Computed values

PBE+D3 gives AgCuAl2 [R3m] an average DOS within approximately ±0.4 eV of the Fermi level of 0.317 states/eV per atom.
DFT-r2SCAN gives ordered WGe0.5Si1.5 [Cmmm] an average DOS within approximately ±0.4 eV of the Fermi level of 0.127 states/eV per atom.
LDA (VWN) predicts that HfZrH4 [C2/m] has an average DOS within approximately ±0.4 eV of the Fermi level of 0.229 states/eV per atom.
DFT-r2SCAN gives an arsenic dopant on an oxygen site (AsO) (site 1 of 5) in WReO6 [Pmma] (dopant: As, 4.17%) an average DOS within approximately ±0.4 eV of the Fermi level of 0.205 states/eV per atom.
DFT-r2SCAN gives a sheet of FeS an average DOS within approximately ±0.4 eV of the Fermi level of 0.526 states/eV per atom.
DFT-r2SCAN predicts that ZrNb2CN2 [C2/m] has an average DOS within approximately ±0.4 eV of the Fermi level of 0.347 states/eV per atom.
DFT (LDA) gives an arsenic dopant on a selenium site (AsSe) (site 4 of 7) in Ta2Mo2SSe7 [P3m1] (dopant: As, 4.76%) (remark: doubtful) an average DOS within approximately ±0.4 eV of the Fermi level of 0.458 states/eV per atom.
DFT-PBEsol predicts that 6R-calcium disilicide [R-3m] has an average DOS within approximately ±0.4 eV of the Fermi level of 0.187 states/eV per atom.